First-principles data

Calculations on gaseous SF5Br (name: bromopentafluorosulfur) with ωB97M-V//ωB97X-D3(BJ) yield a Br 4p character of the orbital vacated on vertical ionization of 94 %, a F 2p character of the orbital vacated on vertical ionization of 5 % and a root-mean-square radius of the orbital emptied on vertical ionisation of 1.3 Å.